Computed values

r²SCAN gives 2D NbOFCl (NbOI2 prototype), F top / Cl bottom (relaxed from a polar start) (remark: not checked against measurements; another form is lower than the polar one) an effective charge of a metal atom over its polar displacement of 9.8 e.